Calculated properties

compound, space group, system, method, remark, highest Γ-point phonon frequency [cm-1]
Ba2CuO2F, R-3m, -, r²SCAN, without LO-TO splitting, 641
Ag5Sn, R32, -, PBEsol, without LO-TO splitting, 166
orthorhombic Ge5Si2C, #35, -, r²SCAN, without LO-TO splitting, 581
triclinic ordered InAl0.5Ga0.5S3, #1, lattice fixed to that of In2AlGaSe6, PBEsol, without LO-TO splitting, 465